Simulation summary

Crystal  Symmetry  System  Method  Result  measured
Ti$_3$SrBa$_2$O$_9$  Cmmm  at 20 GPa  GGA-PBEsol  unit cell dimension a 5.432 Å; unit-cell parameter b 16.27 Å; c-axis lattice parameter 3.837 Å; D$_{calc}$ 6.364 g/cm^3; average nearest-neighbor distance 2.071 Å  -
Ga$_3$Ta$_2$Hf$_3$  P6$_3$/mcm  -  PET-OMat-S (machine-learned potential)  formation energy -0.40 eV/atom  -
TiSn3S4Se4  Cm  -  SCAN  directional harmonic mean hole mass ⟨1/m$_h$*⟩⁻¹ 0.771 m_e  -
cubic perovskite lead metastannate  Pm-3m  started as Pm-3m  GGA-PBE  unit cell dimension a 4.124 Å; D$_{calc}$ 8.855 g/cm^3; average nearest-neighbor distance 2.233 Å; minimum distance from Pb to any other atom 2.916 Å  PbSnO3 (phase not stated): density = 8.1 g/cm³